First-principles data

- VSiC2 in P6_3mc, -0.75% uniaxial deformation along [1-100]: vdW-DF-cx N(E) within ~0.2 eV of EF 0.494 states/eV per atom
- Pb2SnTiO6 in Fm-3m: SevenNet-0+D3(BJ) (machine-learned potential) volume per atom 13.0 Å³/atom